Computed values

1. zinc-blende GaAs (space group F-43m), Ga on As's site, charge +1, spin 3/2, about Td symmetry, nucleus: As with 4 Ga at 2.45 to 2.46 Å, 6.94 Å from the atom with the most spin, mean of 12 alike: PBEsol on HSE06 geometries (remark: the ground state is unsure; the isotropic part lacks core polarization; in a test radical the isotropic part was over 25% off the all-electron value) ⁷⁵As isotropic hfcc -0.15 MHz, axial hyperfine interaction parameter b for ⁷⁵As (where A∥ = a + 2b) 0.76 MHz